trigonal SnGeC6 in P3m1, trigonal / r2SCAN meta-GGA (remark: without LO-TO splitting) / ω_max(Γ) 1133 1/cm
B2 NiMn in Pm-3m, +3% uniaxial strain along [001] / DFT (PBEsol) (remark: without LO-TO splitting) / ω_max(Γ) 263 1/cm